Computed values

HSE06, as a correction to r2SCAN+rVV10 predicts that the kesterite-type Cu2ZnGeTe4 (100) surface (remark: a learned potential puts a cut that couldn't be used 0.13 J/m² lower) has an ionisation potential at the HSE06 level of 4.86 eV and an EA (HSE06, most stable surface) of 4.14 eV. DFT-r2SCAN predicts that trigonal Rb2Au12Sn7 (#147) has a net magnetization of 0.00 μ_B/atom. DFT-r2SCAN gives the α-pentatantalum trisilicide (001) surface (#140) a surface energy per unit area of 2.36 J/m². DFT-r2SCAN predicts that orthorhombic ScCoSn (#62) has an enthalpy of formation of -0.45 eV per atom. DFT-r2SCAN gives CaCuF4 (I4/mcm) a maximum local magnetic moment of 0.77 μ_B, a spontaneous magnetization of 0.00 T and an energy of the lowest non-ferromagnetic order relative to the ferromagnetic state of -2 meV per magnetic atom. r2SCAN+rVV10 predicts that monoclinic Zn2Si2AsP3 (#5) has an average volume per atom of 19.4 Å3/atom. DFT-r2SCAN predicts that the tetragonal NdGaSb2 (114) surface (#122) has a surface energy per unit area of 0.68 J/m². DFT-HSE06 predicts that monoclinic GaS2 (#12) has a calculated band gap of 1.61 eV. r2SCAN+DMFT at 600 K with a fixed double counting, paramagnetic gives Co3Rh (P-6m2) (double counting: fixed, kelvin: 600) a DMFT spectral gap in the paramagnetic state of 0.0 eV. DFT-r2SCAN gives rhombohedral boron carbide a calculated band gap of 1.79 eV. In the lab, it shows a band gap of 2.09 eV (optical measurements). r2SCAN+rVV10 predicts that rhombohedral Ge2Te3 (#166) has a crystallographic density Dx of 6.36 g/cm³, a decomposition energy ΔEd (compound minus competing phases) of 47 meV/atom, a crystal binding energy relative to isolated atoms of 3.13 eV per atom and a DOS at EF of 0.52 per eV per atom. r2SCAN+rVV10 predicts that orthorhombic palladium disulfide has a calculated minimum vertical gap of the isolated monolayer minus its band gap of 0.44 eV, a depth of the highest occupied state below the vacuum level in an isolated layer of 5.75 eV, a vacuum-level shift from one side of a freestanding layer to the other of 0.00 eV, a calculated band gap increase from bulk to freestanding monolayer of 1.35 eV and a total magnetic moment per area of an isolated single layer of 0 μB per nm². r2SCAN+U predicts that orthorhombic CaVSi4O11 (#33) (remark: the magnetic order is undecided) has a maximum local magnetic moment of 0.71 μ_B, a spontaneous magnetization of 0.00 T and an energy of the lowest non-ferromagnetic order relative to the ferromagnetic state of 0.0 meV per magnetic atom. r2SCAN+rVV10 predicts that Zr4BN3 (Pm-3m) has an average volume per atom of 12.6 Å3/atom. r2SCAN+U predicts that triclinic Cu23VO24 (#2) has a maximum local magnetic moment of 1.73 μ_B, a spontaneous magnetization of 0.04 T and an energy of the lowest non-ferromagnetic order relative to the ferromagnetic state of -27 meV per magnetic atom. DFT-r2SCAN gives rhombohedral Sr6P3N (#148) a bulk modulus B0 of 36 GPa. r2SCAN+rVV10 predicts that tetragonal BiSnO2Cl (#107) has an average volume per atom of 18.6 Å3/atom. DFT-PBEsol gives the tetragonal HfTaN (110) surface (#129) a surface energy per unit area of 2.14 J/m². DFT-r2SCAN gives cubic Zr2ReIn (#225) (slab: large) a ΔE_F* (r2SCAN) of -2.413 eV. derived from HSE06, and from the study of a defect (r2SCAN, against HSE06's band edges, with one trapped carrier's self-interaction removed) gives I on Te's site in K2ThTe3 (C2/m) a formation energy of the ionized donor at the CBM of 1.25 eV. r2SCAN+rVV10 predicts that tetragonal MgHg2CdS4 (#121) has a net magnetization of 0.00 μ_B/atom. r2SCAN+rVV10 gives tetragonal Sc3Sb2 (#129) an enthalpy of formation of -1.00 eV per atom. DFT-r2SCAN predicts that rhombohedral ZrSn(BO3)2 (#148) has an enthalpy of formation of -2.62 eV per atom. DFT-HSE06 gives BiScSe (Pnma) a calculated minimum direct band gap of 1.12 eV and a calculated fundamental gap including spin–orbit effects of 0.40 eV.